Formula & System & Theory & Zero-point correction to the activation barrier (from the adsorbed state) [eV] & Zero-point correction to the transition-state energy (relative to the separated reactants) [eV] & Zero-point correction to the adsorption energy before reaction [eV] & Zero-point correction to the reaction energy (from the separated reactants to the product) [eV] \\
\hline
H-covered Si(001)-(2×1) with rebonded SB step edges, apart from the reacting sites & reaction GeH4(g) → GeH3* + H* (dissociative adsorption) at the two atoms of the upper terrace's last dimer (bare Si and bare Si), 4.73 nm² supercell & r2SCAN+rVV10 & -0.02 & 0.00 & 0.02 & 0.05 \\